With rev-vdW-DF2, we obtain for the reaction RuOF3* → RuOF2* + F* on Ru(0001) (remark: this method puts whole depositions too far uphill) a reaction energy (each species adsorbed separately) of -0.27 eV.
Calculations on H transfer from NH3* to Me-amd* to form HMe-amd* and NH2* on Rh(111) (HMe-amd: N,N'-dimethylacetamidine, Me-amd: N,N'-dimethylacetamidinate) with RPBE//rev-vdW-DF2 (remark: not checked against measurements) yield a reaction energy (each species adsorbed separately) of 0.65 eV.